Simulation summary

formula; system; theory; result
third transition state in the aqueous cleavage of the Sn-O bond of Sn(CH3)(OH)2-OSn(OH)2CH3 (a cluster model of a tin-oxo resist) by NH3; "3 further explicit waters, etchant at 1 mol/L, a path on which the metal first binds the new group; at this point: Sn-O breaks"; ωB97M-V/SMD//B3LYP-D4; "Sn-O Wiberg bond order (bond to the leaving group) 0.09; IAO charge on the central Sn atom 1.82 e; partial charge on the leaving oxygen from intrinsic atomic orbital analysis -0.87 e"
first intermediate in the aqueous cleavage of the Sn-O bond of Sn(OH)3-OSn(OH)3 (a cluster model of SnO2) by F⁻; "1 further explicit water, etchant at 1 mol/L, a path on which the metal first binds the new group; at this point: with the bond whole and a new group other than water on the metal"; ωB97M-V/SMD//B3LYP-D4; "Sn-O Wiberg bond order (bond to the leaving group) 0.65; IAO charge on the central Sn atom 2.00 e; partial charge on the leaving oxygen from intrinsic atomic orbital analysis -1.05 e; Wiberg bond index (WBI) for the new Sn-F bond 0.44"
first intermediate in the aqueous cleavage of the Sn-O bond of Sn(CH3)(OH)2-OSn(OH)2CH3 (a cluster model of a tin-oxo resist) by NH3; "3 further explicit waters, etchant at 1 mol/L, a path on which the metal first binds the new group; at this point: with the bond whole and a new group other than water on the metal"; ωB97M-V/SMD//B3LYP-D4; "Sn-O Wiberg bond order (bond to the leaving group) 0.66; IAO charge on the central Sn atom 1.82 e; partial charge on the leaving oxygen from intrinsic atomic orbital analysis -1.05 e; Wiberg bond index (WBI) for the new Sn-N bond 0.34"
intermediate in the aqueous cleavage of the Sn-O bond of Sn(OH)3-OSn(OH)3 (a cluster model of SnO2) by HF with H3O⁺; "3 further explicit waters, etchant at 1 mol/L, its parts already together, a path on which the metal first binds the new group; at this point: with the bond whole and a new group other than water on the metal"; ωB97M-V/SMD//B3LYP-D4; "Sn-O Wiberg bond order (bond to the leaving group) 0.44; IAO charge on the central Sn atom 2.03 e; partial charge on the leaving oxygen from intrinsic atomic orbital analysis -0.84 e; Wiberg bond index (WBI) for the new Sn-F bond 0.49"
second saddle point on the path by which F⁻ cleaves the Sn–O bond of the SnO2 model compound Sn(OH)3-OSn(OH)3 in water; "no further explicit waters, etchant at 1 mol/L, a path on which the metal first binds the new group; at this point: Sn-O breaks"; ωB97M-V/SMD//B3LYP-D4; "Sn-O Wiberg bond order (bond to the leaving group) 0.06; IAO charge on the central Sn atom 2.03 e; partial charge on the leaving oxygen from intrinsic atomic orbital analysis -1.10 e"
the second transition state in the aqueous cleavage of the Sn-O bond of Sn(OH)3-OZn(OH)(H2O)2 (a cluster model of an oxide of In, Ga, Zn or Sn, such as IGZO or ITO) by H3PO4; "3 further explicit waters, etchant at 1 mol/L, a path on which the metal first binds the new group; at this point: H transfer"; ωB97M-V/SMD//B3LYP-D4; "Sn-O Wiberg bond order (bond to the leaving group) 0.28; IAO charge on the central Sn atom 1.93 e; partial charge on the leaving oxygen from intrinsic atomic orbital analysis -0.85 e"
first intermediate in the aqueous cleavage of the Sn-O bond of Sn(OH)3-OSn(OH)3 (a cluster model of SnO2) by HF2⁻ with NH4⁺; "3 further explicit waters, etchant at 1 mol/L, its parts already together, a path on which the metal first binds the new group; at this point: with the bond whole and a new group other than water on the metal"; ωB97M-V/SMD//B3LYP-D4; "Sn-O Wiberg bond order (bond to the leaving group) 0.44; IAO charge on the central Sn atom 2.00 e; partial charge on the leaving oxygen from intrinsic atomic orbital analysis -0.86 e; Wiberg bond index (WBI) for the new Sn-F bond 0.47"
transition state in the aqueous cleavage of the Sn-O bond of Sn(OH)3-OSn(OH)3 (a cluster model of SnO2) by OH⁻; "6 further explicit waters, etchant at 1 mol/L, hydrolysis; at this point: Sn-O breaks"; ωB97M-V/SMD//B3LYP-D4; "Sn-O Wiberg bond order (bond to the leaving group) 0.05; IAO charge on the central Sn atom 1.95 e; partial charge on the leaving oxygen from intrinsic atomic orbital analysis -0.90 e"
first TS of the aqueous Sn(OH)3-OSn(OH)3 + HF reaction (Sn-O bond breaking, cluster model of SnO2); "no further explicit waters, etchant at 1 mol/L, a path on which the metal first binds the new group; at this point: Sn-F forms and H transfer"; ωB97M-V/SMD//B3LYP-D4; "Sn-O Wiberg bond order (bond to the leaving group) 0.67; IAO charge on the central Sn atom 2.00 e; partial charge on the leaving oxygen from intrinsic atomic orbital analysis -1.02 e; Sn-F Wiberg bond order (forming bond) 0.09"
third transition state in the aqueous cleavage of the Sn-O bond of Sn(OH)3-OGa(OH)2(H2O) (a cluster model of an oxide of In, Ga, Zn or Sn, such as IGZO or ITO) by HCl; "3 further explicit waters, etchant at 1 mol/L, its parts already together, a path on which the metal first binds the new group; at this point: Sn-O breaks"; ωB97M-V/SMD//B3LYP-D4; "Sn-O Wiberg bond order (bond to the leaving group) 0.04; IAO charge on the central Sn atom 1.84 e; partial charge on the leaving oxygen from intrinsic atomic orbital analysis -0.88 e"
the second intermediate in the aqueous cleavage of the Sn-O bond of Sn(OH)3-OSn(OH)3 (a cluster model of SnO2) by H3PO4; "3 further explicit waters, etchant at 1 mol/L, a path on which the metal first binds the new group; at this point: with the bond whole and a new group other than water on the metal"; ωB97M-V/SMD//B3LYP-D4; "Sn-O Wiberg bond order (bond to the leaving group) 0.44; IAO charge on the central Sn atom 1.98 e; partial charge on the leaving oxygen from intrinsic atomic orbital analysis -0.85 e"
the first intermediate in the aqueous cleavage of the Sn-O bond of Sn(OH)3-OSn(OH)3 (a cluster model of SnO2) by NH2OH (by its O); "3 further explicit waters, etchant at 1 mol/L, a path on which the metal first binds the new group; at this point: with the bond whole and a new group other than water on the metal"; ωB97M-V/SMD//B3LYP-D4; "Sn-O Wiberg bond order (bond to the leaving group) 0.40; IAO charge on the central Sn atom 1.94 e; partial charge on the leaving oxygen from intrinsic atomic orbital analysis -0.86 e"
intermediate (IM) on the aqueous-phase pathway for Sn–O bond breaking by HF in the Sn(OH)2F-OSn(OH)3 cluster model of SnO2; "3 further explicit waters, etchant at 1 mol/L, a path on which the metal first binds the new group; at this point: with the bond whole and a new group other than water on the metal"; ωB97M-V/SMD//B3LYP-D4; "Sn-O Wiberg bond order (bond to the leaving group) 0.46; IAO charge on the central Sn atom 2.06 e; partial charge on the leaving oxygen from intrinsic atomic orbital analysis -0.85 e"
intermediate in the aqueous cleavage of the Sn-O bond of Sn(CH3)(OH)2-OSn(OH)2CH3 (a cluster model of a tin-oxo resist) by F⁻; "3 further explicit waters, etchant at 1 mol/L, a path on which the metal first binds the new group; at this point: with the bond whole and a new group other than water on the metal"; ωB97M-V/SMD//B3LYP-D4; "Sn-O Wiberg bond order (bond to the leaving group) 0.38; IAO charge on the central Sn atom 1.88 e; partial charge on the leaving oxygen from intrinsic atomic orbital analysis -0.89 e; Wiberg bond index (WBI) for the new Sn-F bond 0.42"
first intermediate in the cleavage of the Sn–O bond of the SnO2 cluster model Sn(OH)3-OSn(OH)3 by HF in aqueous solution; "no further explicit waters, etchant at 1 mol/L, a path on which the metal first binds the new group; at this point: with the bond whole and a new group other than water on the metal"; ωB97M-V/SMD//B3LYP-D4; "Sn-O Wiberg bond order (bond to the leaving group) 0.66; IAO charge on the central Sn atom 2.04 e; partial charge on the leaving oxygen from intrinsic atomic orbital analysis -1.03 e; Wiberg bond index (WBI) for the new Sn-F bond 0.47"
second transition state in the aqueous cleavage of the Sn-O bond of Sn(CH3)(OH)2-OSn(OH)2CH3 (a cluster model of a tin-oxo resist) by two HF; "3 further explicit waters, etchant at 1 mol/L, its parts already together, a path on which the metal first binds the new group; at this point: 2 H transfers"; ωB97M-V/SMD//B3LYP-D4; "Sn-O Wiberg bond order (bond to the leaving group) 0.55; IAO charge on the central Sn atom 1.88 e; partial charge on the leaving oxygen from intrinsic atomic orbital analysis -0.93 e"
Sn(CH3)(OH)2-OSn(OH)2CH3 in an aqueous medium; prior to attack on the bond marked by the dash; ωB97M-V/SMD//B3LYP-D4; "Sn-O Wiberg bond order (bond to the leaving group) 0.67; IAO charge on the central Sn atom 1.85 e; partial charge on the leaving oxygen from intrinsic atomic orbital analysis -1.05 e; orbital energy of the HOMO -10.614 eV; LUMO level (possibly a diffuse orbital) 0.125 eV"
second intermediate in the aqueous cleavage of the Sn-O bond of Sn(CH3)(OH)2-OSn(OH)2CH3 (a cluster model of a tin-oxo resist) by oxalic acid; "3 further explicit waters, etchant at 1 mol/L, a path on which the metal first binds the new group; at this point: with the bond whole and a new group other than water on the metal"; ωB97M-V/SMD//B3LYP-D4; "Sn-O Wiberg bond order (bond to the leaving group) 0.64; IAO charge on the central Sn atom 1.83 e; partial charge on the leaving oxygen from intrinsic atomic orbital analysis -1.05 e"
intermediate in the aqueous cleavage of the Sn-O bond of Sn(CH3)(OH)2-OSn(OH)2CH3 (a cluster model of a tin-oxo resist) by acetic acid; "3 further explicit waters, etchant at 1 mol/L, a path on which the metal first binds the new group; at this point: with the bond whole and a new group other than water on the metal"; ωB97M-V/SMD//B3LYP-D4; "Sn-O Wiberg bond order (bond to the leaving group) 0.34; IAO charge on the central Sn atom 1.83 e; partial charge on the leaving oxygen from intrinsic atomic orbital analysis -0.86 e"
first intermediate in the aqueous cleavage of the Sn-O bond of Sn(OH)3-OSn(OH)2CH3 (a cluster model of a tin-oxo resist) by HF; "3 further explicit waters, etchant at 1 mol/L, a path on which the metal first binds the new group; at this point: with the bond whole and a new group other than water on the metal"; ωB97M-V/SMD//B3LYP-D4; "Sn-O Wiberg bond order (bond to the leaving group) 0.57; IAO charge on the central Sn atom 1.96 e; partial charge on the leaving oxygen from intrinsic atomic orbital analysis -1.05 e; Wiberg bond index (WBI) for the new Sn-F bond 0.44"
second intermediate in the aqueous cleavage of the Sn-O bond of Sn(OH)3-OSn(OH)3 (a cluster model of SnO2) by oxalic acid; "3 further explicit waters, etchant at 1 mol/L, a path on which the metal first binds the new group; at this point: with the bond whole and a new group other than water on the metal"; ωB97M-V/SMD//B3LYP-D4; "Sn-O Wiberg bond order (bond to the leaving group) 0.44; IAO charge on the central Sn atom 1.98 e; partial charge on the leaving oxygen from intrinsic atomic orbital analysis -0.86 e"
first intermediate in the aqueous cleavage of the Sn-O bond of Sn(OH)3-OSn(OH)2CH3 (a cluster model of a tin-oxo resist) by HF with H3O⁺; "3 further explicit waters, etchant at 1 mol/L, its parts already together, a path on which the metal first binds the new group; at this point: with the bond whole and a new group other than water on the metal"; ωB97M-V/SMD//B3LYP-D4; "Sn-O Wiberg bond order (bond to the leaving group) 0.59; IAO charge on the central Sn atom 1.98 e; partial charge on the leaving oxygen from intrinsic atomic orbital analysis -1.00 e; Wiberg bond index (WBI) for the new Sn-F bond 0.42"
third intermediate in the aqueous cleavage of the Sn-O bond of Sn(OH)3-OSn(OH)3 (a cluster model of SnO2) by NH2OH (by its O); "3 further explicit waters, etchant at 1 mol/L, a path on which the metal first binds the new group; at this point: with the bond whole and a new group other than water on the metal"; ωB97M-V/SMD//B3LYP-D4; "Sn-O Wiberg bond order (bond to the leaving group) 0.12; IAO charge on the central Sn atom 1.94 e; partial charge on the leaving oxygen from intrinsic atomic orbital analysis -0.69 e"
second transition state in the aqueous cleavage of the Sn-O bond of Sn(CH3)(OH)2-OSn(OH)2CH3 (a cluster model of a tin-oxo resist) by H2PO4⁻; "3 further explicit waters, etchant at 1 mol/L, a path on which the metal first binds the new group; at this point: H transfer"; ωB97M-V/SMD//B3LYP-D4; "Sn-O Wiberg bond order (bond to the leaving group) 0.53; IAO charge on the central Sn atom 1.84 e; partial charge on the leaving oxygen from intrinsic atomic orbital analysis -0.92 e"